Computed values

At the DFT (r2SCAN) level, a (100)-oriented slab of Al1 Co1 Cu1 (≈7 Å thick, Al → Sn substitution at the outermost Al sites) (remark: doubtful) shows an E_vac − E_F of 4.47 eV.
According to DFT (PBEsol), the (001) surface of Ti2NbCN2 (Immm) (13.7 Å film) has an E_vac − E_F of 3.26 eV.